First-principles data

Formula; Symmetry; Case; Functional; Nearest-neighbor distance averaged over all atoms [angstrom]; ⟨dNN⟩ (Sr site, 6-fold coordination) [angstrom]
cubic SrBa2SeO6; Fm-3m, no. 225; in the Ba2CaSeO6 lattice; r2SCAN; 2.067; 2.317